Computed values

Calculations on Mg₂PbSiP₄ in I-4 with Boltzmann equation in r²SCAN yield a share of the lattice thermal conductivity that is tunnelling between modes at 300 K by the Boltzmann equation in r2SCAN of 1.00 %, a ratio of the best direction's lattice thermal conductivity to the worst's at 300 K by the Boltzmann equation in r2SCAN of 1.12, a lattice thermal conductivity in its worst direction at 300 K by the Boltzmann equation in r2SCAN of 11.59 W/(m K), a mean width of the phonons, as a share of their frequency, at 300 K by the Boltzmann equation in r2SCAN of 0.70 % and a mean lattice thermal conductivity at 300 K by the Boltzmann equation in r2SCAN of 12.51 W/(m K). With Boltzmann equation in r²SCAN+rVV10, we obtain for CdInSbTe in R3m a share of the lattice thermal conductivity that is tunnelling between modes at 300 K by the Boltzmann equation in r2SCAN of 1.05 %, a ratio of the best direction's lattice thermal conductivity to the worst's at 300 K by the Boltzmann equation in r2SCAN of 1.05, a lattice thermal conductivity in its worst direction at 300 K by the Boltzmann equation in r2SCAN of 5.27 W/(m K), a mean width of the phonons, as a share of their frequency, at 300 K by the Boltzmann equation in r2SCAN of 1.89 % and a mean lattice thermal conductivity in r2SCAN with dispersion forces at 300 K of 5.5 W/(m K). Calculations on ScIn₃S₆ in R3 with Boltzmann equation in r²SCAN+rVV10 yield a share of the lattice thermal conductivity that is tunnelling between modes at 300 K by the Boltzmann equation in r2SCAN of 7.92 %, a ratio of the best direction's lattice thermal conductivity to the worst's at 300 K by the Boltzmann equation in r2SCAN of 1.19, a lattice thermal conductivity in its worst direction at 300 K by the Boltzmann equation in r2SCAN of 2.83 W/(m K), a mean width of the phonons, as a share of their frequency, at 300 K by the Boltzmann equation in r2SCAN of 2.83 % and a mean lattice thermal conductivity in r2SCAN with dispersion forces at 300 K of 3 W/(m K). Calculations on LaZnPO in P4/nmm with Boltzmann equation in r²SCAN yield a share of the lattice thermal conductivity that is tunnelling between modes at 300 K by the Boltzmann equation in r2SCAN of 1.68 %, a ratio of the best direction's lattice thermal conductivity to the worst's at 300 K by the Boltzmann equation in r2SCAN of 2.69, a lattice thermal conductivity in r2SCAN at 300 K in the worst direction of 3.73 W/(m K), a mean width of the phonons, as a share of their frequency, at 300 K by the Boltzmann equation in r2SCAN of 2.04 % and a mean lattice thermal conductivity at 300 K by the Boltzmann equation in r2SCAN of 7.95 W/(m K). Calculations on scheelite-type YAsO₄ with Boltzmann equation in r²SCAN yield a share of the lattice thermal conductivity that is tunnelling between modes at 300 K by the Boltzmann equation in r2SCAN of 2.59 %, a ratio of the best direction's lattice thermal conductivity to the worst's at 300 K by the Boltzmann equation in r2SCAN of 1.46, a lattice thermal conductivity in its worst direction at 300 K by the Boltzmann equation in r2SCAN of 8.88 W/(m K), a mean width of the phonons, as a share of their frequency, at 300 K by the Boltzmann equation in r2SCAN of 1.05 %, a mean lattice thermal conductivity at 300 K by the Boltzmann equation in r2SCAN of 11.60 W/(m K) and a mean lattice thermal conductivity in r2SCAN at 300 K in grains of 20 nm of 5.05 W/(m K). With Boltzmann equation in r²SCAN, we obtain for defect chalcopyrite CdGa₂Te₄ in I-4 a share of the lattice thermal conductivity that is tunnelling between modes at 300 K by the Boltzmann equation in r2SCAN of 1.11 %, a ratio of the best direction's lattice thermal conductivity to the worst's at 300 K by the Boltzmann equation in r2SCAN of 1.19, a lattice thermal conductivity in its worst direction at 300 K by the Boltzmann equation in r2SCAN of 3.37 W/(m K), a mean width of the phonons, as a share of their frequency, in r2SCAN at 300 K of 1.0 % and a mean lattice thermal conductivity at 300 K by the Boltzmann equation in r2SCAN of 3.58 W/(m K). With Boltzmann equation in r²SCAN, we obtain for wollastonite-type CaGeO₃ a share of the lattice thermal conductivity that is tunnelling between modes at 300 K by the Boltzmann equation in r2SCAN of 21.44 %, a ratio of the best direction's lattice thermal conductivity to the worst's at 300 K by the Boltzmann equation in r2SCAN of 1.37, a lattice thermal conductivity in r2SCAN at 300 K in the worst direction of 2.25 W/(m K), a mean width of the phonons, as a share of their frequency, at 300 K by the Boltzmann equation in r2SCAN of 3.94 % and a mean lattice thermal conductivity at 300 K by the Boltzmann equation in r2SCAN of 2.70 W/(m K). With Boltzmann equation in r²SCAN+rVV10, we obtain for Na4ZnP2 in R-3m a share of the lattice thermal conductivity that is tunnelling between modes at 300 K by the Boltzmann equation in r2SCAN of 9.00 %, a ratio of the best direction's lattice thermal conductivity to the worst's at 300 K by the Boltzmann equation in r2SCAN of 1.27, a lattice thermal conductivity in its worst direction at 300 K by the Boltzmann equation in r2SCAN of 2.19 W/(m K), a mean width of the phonons, as a share of their frequency, at 300 K by the Boltzmann equation in r2SCAN of 3.50 % and a mean lattice thermal conductivity at 300 K by the Boltzmann equation in r2SCAN of 2.57 W/(m K).